Calculated properties

C$_{12}$H$_{10}$BiBr$_3$N$_2$ (space group P$\bar{1}$) by r²SCAN+rVV10 => electric field gradient (EFG) V$_{zz}$ at bismuth nuclei 24.1 ×10²¹ V/m², asymmetry parameter η of the Bi EFG tensor 0.07, abs(C$_Q$) for Bi 246 MHz, Bi NQR frequency ν$_{NQR}$ (highest line) 41.0 MHz
Ti$_5$Nb$_2$Mo$_4$ intermetallic (space group P$\bar{1}$) by r²SCAN => electric field gradient (EFG) V$_{zz}$ at niobium nuclei -2.14 ×10²¹ V/m², asymmetry parameter η of the Nb EFG tensor 0.62, abs(C$_Q$) for Nb 16.5 MHz, Nb NQR frequency ν$_{NQR}$ (highest line) 2.67 MHz